First-principles data

## Sr-Zn-In-Ga compound SrZn2InGa in Imm2, No. 44, (0 1 0) face, 8.7 Å film
MACE-MPA-0 (machine-learned potential) results
γ_surf: 0.7 J m⁻²